Computed values

the reaction Ru(dmpd)2* + O* → Ru(dmpd)* + CH3C(CH2)CHC(CH3)CH2O* on Ru(0001) precovered with 5.0 O per nm² (1.59 nm² cell, dmpd: 2,4-dimethylpentadienyl) was studied in harmonic transition-state theory on optB88-vdW//rev-vdW-DF2 (remark: the same calculation in rev-vdW-DF2 missed its lab check on clean surfaces' barriers; the barrier may be far too high, as the path may not begin at the reactant's lowest pose; the path may rise further; only an estimate, as no saddle converged; may be too fast, as any rise to the separated fragments isn't counted), where its log10(k_f/s⁻¹) at 200 °C, per site at unit coverages equals 3.7, its log10(k_f/s⁻¹) at 300 °C, per site at unit coverages equals 5.7 and its log10(k_f/s⁻¹) at 400 °C, per site at unit coverages equals 7.0.